Formula; Space group; Case; Method; Result
CsHg2F6; Fm-3m; -; a learned potential, harmonic, on a structure that the potential relaxed and DFT didn't; "lowest zone-center optical phonon frequency (MLIP, imaginary shown as negative) -213 cm^-1; ML-potential frequency of the top Gamma-point phonon excluding the LO shift 437 cm^-1; MLIP-predicted frequency of the softest cell-doubling mode (negative for an unstable mode) -222 cm^-1; largest imaginary phonon frequency from a machine-learning potential (given as negative, 0 if none) -222 cm^-1; highest phonon frequency from a machine-learned interatomic potential 459 cm^-1"
Ba2 Hf1 O6 Ta1; Fm-3m, cubic; (2 1 0) surface plane; r²SCAN; work function φ 1.80 eV
Ca2 Ga2 O5; Ima2, orthorhombic; -; HSE; "calculated minimum direct energy gap 4.03 eV; density 4.57 g/cm3; decomposition energy ΔEd (compound minus competing phases) 24 meV/atom"
Eu2Ag7Zn2In8; C2/m; -; r²SCAN; V/N 21.3 A^3/atom
lead(II) zirconate; Imma, orthorhombic; -; r²SCAN; total magnetic moment per atom 0.00 Bohr magnetons per atom
K4 Mg1 P14; P1, triclinic; -; HSE; calculated E_gap 3.04 eV
B1 Ni6 Si2; P-62m, hexagonal; (10-10) surface plane, spin-unpolarized; r²SCAN; E_surf 2.34 J m-2
Sb1 Ta2 Te6 Ti1; Fmm2, orthorhombic; -; r2SCAN+rVV10; "modulus of rigidity (G) 70 GPa; Young's modulus of elasticity 170 GPa"
Cu3 Ge2; Pnma, orthorhombic; -; r²SCAN; increase in Raman shift of the highest-energy Raman-allowed mode under a linear compression of 1% 15.1 cm^-1
Bi4 Cu1 Ir3 Rh4 Se8 Sn1 Te3; R3, rhombohedral; temperature: 600, bands: hse06, carriers: electrons, doping: 19; strained cells' levels (r2SCAN, without spin-orbit coupling); conduction-band deformation potential 3.1 eV
Bi3 O11 Rh3; Pn-3, cubic; gap: HSE06, wavelength: 248, period: 100, width: 30, height: 150; Meep, on r2SCAN; "wire-grid PER at 248 nm 50.1 dB; TM transmittance of the wire-grid polarizer at 248 nm 40 %"
CaB6; Pm-3m; -; r2SCAN with spin-orbit coupling; band gap calculated with r2SCAN including spin-orbit coupling 0.00 eV